Computed values

Compound	Symmetry	Method	Result
TaNb₂WTe₈	No. 44	r2SCAN+rVV10	theoretical band gap 0.00 eV
Au₅Cu₄Bi	No. 156	PBEsol	density of states within about 0.2 eV of the Fermi level 0.343 states/eV per atom